DFT results

With DFT (LDA), we obtain for BeCu2SiS4 [I-42m] a cell volume per atom of 15.9 Å³ per atom. With DFT-PBEsol, we obtain for La2Zn2AsSbO2 [P4mm] a cell volume per atom of 19.5 Å³ per atom.